Simulation summary

formula; symmetry; system; functional; remark; result
calcium ruthenium iron germanide CaRuFeGe₂; I-4m2; -; DFT-LDA; -; "DOS near EF (about ±0.2 eV) 0.837 states/eV per atom; spin polarisation in the vicinity of the Fermi level -50.99 %; largest single-site spin moment (m_max) 1.421 Bohr magnetons"
TaW₃S₅Te₃; P3m1; (0001) plane strained biaxially by -0.75%; rMS-RPBEl; -; DOS near EF (about ±0.4 eV) 0.229 states/eV per atom
titanium vanadium boride Ti₃VB₄; Cm; uniaxial strain ∥ [100]: +0.75%; optB88-vdW; -; DOS near EF (about ±0.2 eV) 0.496 states/eV per atom
Fe-Pt-Co compound FePt₃Co₈; P2/m; -; PET-OMat-S (machine-learned potential); -; lowest ω_opt(Γ) (< 0 if imaginary) 81.91 1/cm
CaTiS3; Pm-3m; -; r2SCAN meta-GGA; -; "reflectance (589 nm) 52.80 %; refractive index at 589 nm 4.341; k (589 nm) 2.874; refractive index at 193 nm 1.252; k (193 nm) 1.207"
GeSe₂; P4₁2₁2; -; r2SCAN+rVV10; -; "C33 27.96 GPa; C44 26.35 GPa; Poisson's ratio (Hill) 0.243; polycrystalline longitudinal sound velocity 3.095 km s⁻¹; aggregate shear-wave velocity VS 1.802 km s⁻¹; Debye temperature ΘD from the average sound velocity 199.2 K"
Rb2AgLuF6; Fm-3m; -; r2SCAN meta-GGA; doubtful: two programs disagree under PBEsol; absorption edge at α = 10 μm⁻¹ 6.795 eV
C₄H₈CuN₂O₄; P2₁/c; -; MVS; -; largest single-site spin moment (m_max) 0.604 Bohr magnetons